The reaction Zr(CF3COO)4* + 4 H* (on O) → Zr vacancy holding 4 H + Zr(CF3COO)4(g) at a top Zr atom (originally bonded to 6 O) on clean (-111)-oriented slab of monoclinic ZrO2 (1.33 nm² surface cell) was studied in HSE06-D3(BJ)//r²SCAN+rVV10 (remark: not checked against measurements; a state may be metastable), where its desorption energy of the etch product equals 6.68 eV.